An H atom (of a hydroxyl; nearest O at 0.966 and 2.45 Å; its O has Zn at 2.07 Å (which has 4 O), In at 2.16 Å (5 O), In at 2.20 Å (6 O)) at interstitial H (charge +1; as a hydroxyl; nearest metals Zn at 2.5 Å, Zn at 2.6 Å, In at 2.6 Å, In at 2.6 Å and Zn at 2.8 Å) in amorphous oxide of In and Zn in the atomic ratio 1:2 was studied in HSE06 on r2SCAN geometries (remark: such values missed their lab check, which had only other elements; a learned potential made the glass), where its quadrupole coupling C_Q of ²H equals 0.304 MHz and its field-gradient asymmetry η equals 0.01.
gaseous SbF2Cl⁻ (doublet, anion of: chlorodifluoroantimony) was studied in ωB97X-D3(BJ), where its Hirshfeld spin population on the Cl atom equals 0.05.
antipolar orthorhombic (Pbca) ZrO2 doped with 3.12 cat.% Sr, charge-compensated by oxygen vacancies on 1.56% of the O sites (epitaxial constraint: polar phase (001), biaxial strain -1%, orientation of lowest energy for this phase, 1 SQS, Zr31SrO63) was studied in r2SCAN+rVV10, where its effective coordination number of Sr equals 6.3, its mean bond length of Sr equals 2.448 Å, its effective coordination number of Zr equals 6.7, its mean bond length of Zr equals 2.140 Å, its effective coordination number of O equals 3.4 and its mean bond length of O equals 2.140 Å.
Within one-shot HSE06 on r2SCAN+rVV10 orbitals and geometries, a vacuum-separated Hf0.5Zr0.5O2 (111) slab containing 3 cation layers and constructed from the monoclinic structure (space group P21/c) (Hf and Zr ordered on alternating planes, unpassivated) (remark: not checked against measurements; the k-mesh can miss a band edge) is found to have an electron affinity (from the bulk band edge, mean of both faces) of 2.58 eV.
An O atom (of a hydroxyl; neighbours Ga at 1.89 Å (which has 5 O), In at 2.08 Å (5 O); H at 1.013 Å; 1.01 Å from the defect) at interstitial H (charge +1; as a hydroxyl; nearest metals Ga at 2.5 Å, In at 2.6 Å, In at 2.7 Å, In at 2.9 Å and Ga at 2.9 Å) in a-InGaZnO4 (1 eV smearing, energy calibration from the experimental ZnO peak position) was studied in r2SCAN with a full core hole (remark: such values missed their lab check; a learned potential made the glass; includes a lasting rearrangement of the glass), where its onset of the O K-edge absorption (where the cross-section reaches 0.25 Mb) equals 532.72 eV, its centroid of the O K-edge absorption (over 528 to 548 eV) equals 539.88 eV, its peak energy of the O K-edge absorption (1st of 3 peaks) equals 535.5 eV, its peak energy of the O K-edge absorption (2nd of 3 peaks) equals 540.0 eV and its peak energy of the O K-edge absorption (3rd of 3 peaks) equals 545.3 eV.
a freestanding HfO2 membrane with (001) faces and 6 cation layers, derived from the polar oIII polymorph (Pca2_1) (c as the polar axis, uptake of 1 H2O per surface plus transfer of 1 H⁺ from the positive to the negative surface, cell area 26 Å²) was studied in r2SCAN+rVV10 (remark: not checked against measurements), where its surface energy (mean of both faces, relative to the crystal and free H2O at 0 K) equals 0.9 J/m², its energy relative to the bulk monoclinic (P21/c) phase and free H2O at 0 K equals 293.5 meV per cation and its energy of the crystal that it was cut from relative to the bulk monoclinic (P21/c) phase equals 44.8 meV per cation.
Within PBEsol on rescaled r2SCAN geometries, cleavage along the (210) plane of cubic titanium nitride [Fm-3m, no. 225] (interlayer spacing 0.95 Å at the cut, mixed Ti/N termination on both faces) (remark: not checked against measurements; may be of another magnetic state) is found to have a relaxed work of separation (both faces together, in the 1×1 cell) of 4.63 J/m², a rigid work of separation (both faces together, unrelaxed) of 5.77 J/m² and a peak traction (in rigid separation, estimated at r2SCAN's peak opening) of 42.2 GPa.
(Ga,Ta)-codoped Hf0.5Zr0.5O2 in the non-polar Pbcn phase, with Ga on 3.12% and Ta on 3.12% of cation sites (0 GPa, Hf15Zr15GaTaO64 quasirandom supercell, single configuration) was studied in DFT (PBEsol) (remark: not checked against measurements), where its shortest edge of the pseudocubic cell equals 4.930 Å, its middle edge of the pseudocubic cell equals 5.182 Å and its longest edge of the pseudocubic cell equals 5.679 Å.